diamond cubic Si (Fd-3m), Zn on Si's site next to interstitial Co, charge -1, spin 1, about C3v symmetry, nucleus: Zn with 4 Si at 2.30 to 2.43 Å and 1 Co at 2.40 Å, part of the defect, 2.4 Å from the atom with the most spin / DD-PBE0 on HSE06 geometries / CQ(⁶⁷Zn): -26.2 MHz / net spin within the atom's Voronoi cell: 0.077 electrons
InGaZnO4 (P2/m), W on In's site next to a vacancy of Ga, Ga and Zn ordered in rows, charge -1, spin 1/2, on the In site with 6 O at a mean 2.19 Å, about C1 symmetry, nucleus: Zn with 4 O at 1.96 to 2.01 Å, 3.62 Å from the atom with the most spin / DD-PBE0 on HSE06 geometries (remark: sensitive to the k-mesh) / CQ(⁶⁷Zn): 6.98 MHz / net spin within the atom's Voronoi cell: 0.002 electrons